First-principles data

O-deficient, Mg-doped monoclinic Hf₀.₅Zr₀.₅O₂ (P21/c), 6.25% of cation sites holding Mg and 3.12% of O sites empty for charge neutrality, clamped to the polar phase's (111) plane at +2% biaxial strain, in its own lowest orientation, one quasi-random Hf15Zr15Mg2O62 cell; r2SCAN+rVV10; effective coordination of Mg atoms: 5.7; mean interatomic distance from Mg to its bonded neighbors: 2.107 Å; effective coordination of Hf atoms: 6.6; mean interatomic distance from Hf to its bonded neighbors: 2.117 Å; effective coordination of Zr atoms: 6.6; mean interatomic distance from Zr to its bonded neighbors: 2.136 Å